r2SCAN+D3(BJ) predicts that arsenic at the tellurium position (As_Te) (next to 3 In) in AgIn₅Te₈ (space group P-42m) (1 in 16) has a total spin magnetic moment of the cell of 0.982 μ_B and a maximum spin magnetic moment on a single atom of 0.095 μ_B.

mTASK predicts that Ta substituting for Sc (site 2 of 2) in Y3ScO6 (space group R-3) (1 in 4) has a total spin magnetic moment of the cell of 2 μ_B and a maximum spin magnetic moment on a single atom of 1.467 μ_B.